DFT results

compound & case & method & remark & electron affinity (vertical) [eV] & VDE (anion) [eV] \\
\hline
gaseous PtI & name: platinum monoiodide & B2GP-PLYP-D3(BJ)//ωB97X-D3(BJ) & not checked against measurements; includes a large, rough spin-orbit shift; probably a little low, as the bonds to iodine come out too short & 2.35 & 2.38 \\